orthorhombic BaCdCu$_2$Hg (space group F222, no. 22) by PBEsol → volume per atom 22 A^3/atom
B3As2Sb (space group I-4m2), +2.25% shear strain between [001] and [110] by HSE03 → calculated smallest direct gap 1.331 eV
orthorhombic Al$_2$SSe$_2$ (space group Imm2, no. 44) by PBEsol → orientationally averaged effective hole mass (harmonic average) 1.156 m0, G$_{Hill}$ 20.19 GPa, Young's modulus (Voigt–Reuss–Hill average) 49.73 GPa, VRH Poisson's ratio 0.231, longitudinal sound speed in the polycrystalline material 4.107 km/s
monoclinic Pb$_5$SrTe$_6$ (space group C2/m, no. 12), (010) biaxial strain, ε$_∥$ = +4.5%, ε$_⊥$ = 0 by PET-MAD-S 1.6 (machine-learned potential) → strain energy 36.27 meV atom⁻¹, mean in-plane normal stress in the tension-positive convention 3.286 GPa
tetragonal BaCa$_3$Zn$_2$ (space group P4mm, no. 99) by BLYP → softest optical mode frequency at q = 0 (negative if unstable) 47.29 cm-1
cubic CuInPdY (space group F$\bar{4}$3m, no. 216) by PBEsol → bulk modulus B$_0$ 107 GPa
hexagonal cadmium(II) oxide (space group P6$_3$/m, no. 176) by r2SCAN → softest optical mode frequency at q = 0 (negative if unstable) 39.75 cm-1, average lattice thermal conductivity at 300 K 4.465 W/(m K), lattice contribution to the thermal conductivity normal to the c axis at 300 K 3.124 W/(m K), phonon thermal conductivity along the c-axis at 300 K 7.148 W/(m K), directionally averaged lattice thermal conductivity at 300 K without isotope scattering 4.532 W/(m K)
tetragonal AlScSi (space group I4$_1$md, no. 109) by PBEsol (remark: doubtful) → resistivity ρ at 300 K 39 uOhm cm
hexagonal close-packed titanium, -1.6% uniaxial strain parallel to [1$\bar{1}$00] by PBEsol → λ$_{ep}$ 0.614, conduction-electron mean free path at 300 K 2.627 nm; vs observed: unstrained Ti (P63/mmc): electron–phonon coupling constant 0.38 (empirical, from tunnelling, Tc and specific heat)
monoclinic Al$_2$As$_3$Ga$_2$P (space group Cm, no. 8) by PBEsol → softest optical mode frequency at q = 0 (negative if unstable) 64.55 cm-1
rhombohedral Ru$_3$Sb$_2$Ti$_2$ (space group R3m, no. 160) by optB88-vdW → electron effective mass m* 0.67 m0
tetragonal Mn$_2$ScSi$_2$ (space group I4/mmm, no. 139), lattice fixed to that of DyMn$_2$Si$_2$ by r2SCAN → net spin moment 1.0 Bohr magnetons per atom
rhombohedral Al$_3$GaN$_4$ (space group R3m, no. 160), -2% (0001) biaxial strain by PBEsol → volume per atom 10 A^3/atom
trigonal Hf$_2$S$_{10}$Sn$_3$ (space group P$\bar{3}$m1, no. 164) by r²SCAN+D3(BJ) → calculated band-gap energy 1.4 eV
orthorhombic Hf$_3$InTi$_2$ (space group Cmmm, no. 65) by PBEsol → ΔE$_f$ -0.1 eV atom⁻¹
inverse Heusler CoGeTi$_2$ by WC → volume per atom 14 A^3/atom
Ti4Pt (space group R-3m), on the lattice of V4Pt by PBEsol (remark: without LO-TO splitting) → ω$_{max}$(Γ) 323 cm-1
monoclinic CSi$_7$ (space group Cm, no. 8) by LDA → density of states within about 0.2 eV of the Fermi energy 0.089 states/eV per atom
Ca2IrH5 (space group I4mm), on the lattice of Sr2IrH5 by r2SCAN → softest optical mode frequency at q = 0 (negative if unstable) 105.2 cm-1
monoclinic AuBaSr (space group P2/m, no. 10) by HSE06 (remark: doubtful) → mixing energy relative to Ba$_2$Au and Sr$_2$Au in the P$\bar{3}$m1 structure 2.377 meV atom⁻¹
Mg2CdZnS4 (space group R3m) by PBEsol+D3(BJ) → ΔE$_f$ -1.1 eV atom⁻¹
rhombohedral BrF$_2$Rb (space group R$\bar{3}$m, no. 166) by r²SCAN+D3(BJ) → ΔE$_f$ -2.0 eV atom⁻¹
orthorhombic AuCuS (space group Cmcm, no. 63), lattice fixed to that of AgCuS by WC (remark: doubtful: it relaxed to a cell whose proportions differ from the given one's by over 8%) → calculated smallest direct gap 0.915 eV
KLi5H4At2 (space group C222) by HSE06 → volume per atom 17 A^3/atom